{"compound": "baddeleyite-type hafnium oxide", "system": "La_Hf-Lu_Hf associate, charge -1, spin 1/2, about C1 symmetry, nucleus: Lu with 7 O at 2.13 to 2.47 Å, part of the defect, 2.14 Å from the atom with the most spin", "method": "PBEsol on HSE06 geometries", "remark": "this charge is never the stable one; the isotropic part lacks core polarization", "¹⁷⁵Lu isotropic hyperfine parameter a [MHz]": -31.0, "anisotropic ¹⁷⁵Lu hyperfine constant b (A∥ = a + 2b) [MHz]": 5.39}